Computed values

- stannite-type copper cadmium tin selenide, Bi<sub>Sn</sub> defect, 1 out of 4: PET-OMAD-S (machine-learned potential) substitution energy 0.86 eV
- CsCl-type PdIn, Si<sub>Pd</sub> defect, 1 out of 16: DFT-PBEsol substitution energy 2.39 eV
- γ-molybdenum monocarbide, Ca<sub>Mo</sub> defect, 1 out of 18: DFT (LDA) (remark: doubtful: it includes the strain energy of another functional's geometry) substitution energy 5.33 eV
- In5Al2NP6 in P1, Si substituting for P (site 3 of 6), 1 in 12: DFT-PBEsol substitution energy 2.18 eV
- ordered Cd<sub>0.75</sub>Zn<sub>0.25</sub>Se<sub>0.25</sub>Te<sub>0.75</sub> in Pmm2, Al<sub>Cd</sub> defect (next to 1 Se and 3 Te), 1 out of 12: vdW-DF2 (remark: doubtful: it includes the strain energy of another functional's geometry) substitution energy -0.05 eV
- Y<sub>3</sub>Sc<sub>5</sub>S<sub>8</sub> in R-3m, Bi<sub>Sc</sub> defect (site 1 of 3), 1 out of 10: DFT (r2SCAN) substitution energy 3.95 eV
- Zr<sub>3</sub>Fe in P4/mmm, Mn<sub>Fe</sub> defect, 1 out of 8: MACE-MPA-0 (machine-learned potential) substitution energy 0.08 eV
- cadmium monosulfide in Pmmn, Cl<sub>S</sub> defect (site 1 of 2), 1 out of 12: DFT (LDA) (remark: doubtful: it includes the strain energy of another functional's geometry) substitution energy 0.83 eV
- GaAl3N2As2 in P3m1, Te substituting for As (next to 4 Al), 1 in 8: vdW-DF-cx (remark: doubtful: it includes the strain energy of another functional's geometry) substitution energy 0.89 eV
- ordered PbS<sub>0.2</sub>Se<sub>0.8</sub> in I4/m, Sb<sub>Pb</sub> defect (next to 2 S and 4 Se), 1 out of 15: DFT (r2SCAN) substitution energy 1.74 eV
- LiAgCl<sub>2</sub> in I-42d, Se<sub>Cl</sub> defect, 1 out of 16: SCAN+rVV10 (remark: doubtful: it includes the strain energy of another functional's geometry) substitution energy 2.15 eV
- BaAu<sub>2</sub>Sn in R-3m, Cu<sub>Au</sub> defect, 1 out of 16: r2SCAN+SOC (remark: doubtful: it includes the strain energy of another functional's geometry) substitution energy 0.59 eV
- Ba<sub>2</sub>Zn<sub>4</sub>InGe<sub>3</sub> in P-4m2, Cd<sub>In</sub> defect, 1 out of 4: r2SCAN+D3(BJ)-ATM+SOC (remark: doubtful: it includes the strain energy of another functional's geometry) substitution energy 0.40 eV
- chalcopyrite zinc germanium diphosphide, Pd<sub>Zn</sub> defect, 1 out of 8: DFT (r2SCAN) (remark: doubtful) substitution energy 1.06 eV
- chalcopyrite copper indium disulfide, As<sub>In</sub> defect, 1 out of 8: r2SCAN+D3(BJ) substitution energy 2.57 eV
- Ba2LaRuO6 in P-1, silicon-for-ruthenium substitution (Si_{Ru}), 1 in every 4 substituted: hybrid DFT (HSE06) (remark: not the ground state) substitution energy -2.37 eV
- Ti10Ge7 in P-31m, V substituting for Ti (site 2 of 3), 1 in 20: hybrid DFT (HSE06) substitution energy 0.24 eV
- Ru<sub>2</sub>O<sub>5</sub> in C2/c, P<sub>O</sub> defect (site 2 of 3), 1 out of 20: hybrid DFT (HSE06) (remark: doubtful: it includes the strain energy of another functional's geometry) substitution energy -2.00 eV
- Nb13Rh3 in Amm2, Ag substituting for Rh (next to 12 Nb and 2 Rh), 1 in 6: r2SCAN+SOC (remark: doubtful: it includes the strain energy of another functional's geometry) substitution energy 1.74 eV
- Pd<sub>6</sub>CuBi in P4/mmm, Sb<sub>Bi</sub> defect, 1 out of 4: PET-OMat-S (machine-learned potential) substitution energy -0.63 eV
- Hg<sub>2</sub>As<sub>3</sub>Br in C2/c, Ga<sub>Hg</sub> defect, 1 out of 12: DFT-PBEsol substitution energy 0.06 eV
- ordered Mg<sub>0.5</sub>Cd<sub>0.5</sub>Se<sub>0.25</sub>Te<sub>0.75</sub> in R3m, In<sub>Cd</sub> defect (next to 4 Te), 1 out of 8: DFT (r2SCAN) substitution energy 1.04 eV
- AlB2-type yttrium diboride, Rh<sub>Y</sub> defect, 1 out of 8: DFT-PBEsol substitution energy 1.27 eV
- Ca<sub>3</sub>Ag<sub>3</sub>As<sub>2</sub>Sb in P31m, Zn<sub>Ag</sub> defect, 1 out of 18: TM (remark: doubtful: it includes the strain energy of another functional's geometry) substitution energy 0.81 eV
- InGa<sub>5</sub>P<sub>3</sub>As<sub>3</sub> in Pmm2, Ge<sub>As</sub> defect (site 1 of 2), 1 out of 6: DFT (r2SCAN) substitution energy 1.51 eV
- cubic perovskite BaNbO<sub>3</sub>, Y<sub>Ba</sub> defect, 1 out of 8: optB88-vdW (remark: doubtful: it includes the strain energy of another functional's geometry) substitution energy 1.60 eV
- Li2CaHfF8 in I-4, Se substituting for F (next to 1 Hf and 1 Li), 1 in 32: SevenNet-0 (machine-learned potential) substitution energy 6.15 eV
- titanium disulphide in I4<sub>1</sub>/amd, Se<sub>S</sub> defect, 1 out of 32: SevenNet-l3i5 (machine-learned potential) substitution energy 0.26 eV
- ordered BeS<sub>0.5</sub>Se<sub>0.5</sub> in I-42d, Br<sub>S</sub> defect, 1 out of 8: DFT (LDA) (remark: doubtful: it includes the strain energy of another functional's geometry) substitution energy 2.47 eV
- Zr<sub>3</sub>Ta<sub>4</sub>C<sub>7</sub> in Cm, Hf<sub>Zr</sub> defect (site 2 of 3), 1 out of 9: MACE-MPA-0 (machine-learned potential) substitution energy -0.33 eV
- ordered ZnS<sub>0.75</sub>Se<sub>0.25</sub> in P6<sub>3</sub>mc, Bi<sub>Se</sub> defect, 1 out of 6: DFT-PBEsol substitution energy 3.07 eV
- LaCrOSe<sub>2</sub> in C2/m, Sn<sub>Cr</sub> defect (12-fold site), 1 out of 6: MS-PBEl (remark: doubtful: it includes the strain energy of another functional's geometry) substitution energy 1.98 eV